Computed values

Q: What does r2SCAN on HSE06 geometries give for the yttrium–chlorine complex (Y_Al–Cl_O) in alpha-Al2O3 (charge +2, spin 1/2, about C1 symmetry, nucleus: O with 3 Al at 1.86 to 1.94 Å and 1 Y at 2.09 Å, 2.2 Å from the atom with the most spin) (remark: in a test radical the isotropic part was over 25% off the all-electron value)?
A: The a_iso(¹⁷O) is -55.9 MHz and the anisotropic ¹⁷O hyperfine coupling constant b (A∥ = a + 2b) is -32.3 MHz.

Task: estimate the r2SCAN on HSE06 geometries result for the niobium–magnesium complex (Nb_Hf–Mg_Hf) in monoclinic HfO2 (P21/c) (charge -2, spin 1/2, about C1 symmetry, nucleus: O with 1 Nb at 2.04 Å and 2 Hf at 2.04 to 2.14 Å, 2.04 Å from the atom with the most spin) (remark: in a test radical the isotropic part was over 25% off the all-electron value).
Answer: a_iso(¹⁷O) -0.39 MHz and anisotropic ¹⁷O hyperfine coupling constant b (A∥ = a + 2b) -3.38 MHz

Q: What does r2SCAN on HSE06 geometries give for a niobium-on-zirconium substitution in monoclinic ZrO2 (charge 0, spin 1/2, about C1 symmetry, nucleus: O with 2 Zr at 2.07 to 2.08 Å and 1 Nb at 2.08 Å, 2.08 Å from the atom with the most spin) (remark: in a test radical the isotropic part was over 25% off the all-electron value)?
A: The a_iso(¹⁷O) is 0.65 MHz and the anisotropic ¹⁷O hyperfine coupling constant b (A∥ = a + 2b) is -1.76 MHz.

Q: What does DD-PBE0 on HSE06 geometries give for the magnesium–germanium complex (Mg_Ga–Ge_Ga) in β-Ga2O3 (C2/m) (charge +1, spin 1/2, on the Ga site with 4 O at a mean 1.84 Å and the Ga site with 6 O at a mean 2.00 Å, about C1 symmetry, nucleus: O with 3 Ga at 1.91 to 2.04 Å, 2.34 Å from the atom with the most spin)?
A: The a_iso(¹⁷O) is -72.4 MHz, the anisotropic ¹⁷O hyperfine coupling constant b (A∥ = a + 2b) is -62.1 MHz, the ¹⁷O quadrupole coupling constant is -2.30 MHz and the N↑ − N↓ in the atom's Voronoi cell is 0.377 electrons.